Sr4N2Cl5 (Immm) by r2SCAN+rVV10 -> avg. Bader charge (Sr) 1.55 e, avg. Bader charge (N) -1.03 e, avg. Bader charge (Cl) -0.83 e
TlLaCdBr6 (P-31c) by r2SCAN+rVV10 -> avg. Bader charge (Tl) 0.73 e, avg. Bader charge (La) 2.03 e, avg. Bader charge (Cd) 1.10 e, avg. Bader charge (Br) -0.64 e